- 4H-SiC (P6_3mc), C-site N next to an interstitial H atom, 4H polytype, charge +1, spin 1/2, on the quasi-cubic site of C, about Cs symmetry, nucleus: Si with 4 C at 1.88 to 1.90 Å, 3.94 Å from the atom with the most spin, mean of 2 alike: DD-PBE0 on HSE06 geometries (remark: this charge is never the stable one; the isotropic part lacks core polarization) Fermi-contact hyperfine coupling a for silicon-29 -27.8 MHz, anisotropic ²⁹Si hyperfine constant b (A∥ = a + 2b) -4.27 MHz
- Si, interstitial Mo atom, charge +1, spin 1/2, about C3v symmetry, nucleus: Si with 4 Si at 2.35 to 2.46 Å and 1 Mo at 2.72 Å, 2.72 Å from the atom with the most spin, mean of 3 alike: DD-PBE0 on HSE06 geometries (remark: sensitive to the k-mesh; the isotropic part lacks core polarization) Fermi-contact hyperfine coupling a for silicon-29 -6.20 MHz, anisotropic ²⁹Si hyperfine constant b (A∥ = a + 2b) -8.42 MHz
- Si2N2O (Cmc2_1), O-site F next to a N vacancy defect, charge -1, spin 1/2, about C1 symmetry, nucleus: Si with 1 F at 1.68 Å, 2 N at 1.82 Å and 1 Si at 2.51 Å, with the most spin: DD-PBE0 on HSE06 geometries (remark: the isotropic part lacks core polarization) Fermi-contact hyperfine coupling a for silicon-29 -258 MHz, anisotropic ²⁹Si hyperfine constant b (A∥ = a + 2b) -29.7 MHz
- alpha-quartz SiO2, Si-site B next to Si-site C, charge 0, spin 1/2, about C1 symmetry, nucleus: Si with 4 O at 1.60 to 1.66 Å, 1.66 Å from the atom with the most spin: DFT-HSE06 (remark: the isotropic part lacks core polarization) Fermi-contact hyperfine coupling a for silicon-29 39.6 MHz, anisotropic ²⁹Si hyperfine constant b (A∥ = a + 2b) 0.90 MHz
- beta-Si3N4, Si-site C next to a N vacancy defect, charge -2, spin 1/2, on the N site with 3 Si at a mean 1.74 Å, about C1 symmetry, nucleus: Si with 3 N at 1.80 to 2.03 Å and 1 C at 1.97 Å, 1.97 Å from the atom with the most spin: PBEsol on HSE06 geometries (remark: the isotropic part lacks core polarization) Fermi-contact hyperfine coupling a for silicon-29 -41.4 MHz, anisotropic ²⁹Si hyperfine constant b (A∥ = a + 2b) 1.27 MHz